Computed values

monoclinic Mg3Fe3(AsO4)4 [P2_1/c] was studied in r2SCAN+U, where its net magnetic moment μ equals 0.00 μB per atom. Within r2SCANh, monoclinic SrCa7Nb16O32 [Cm] is found to have a net magnetic moment μ of 0.00 μB per atom.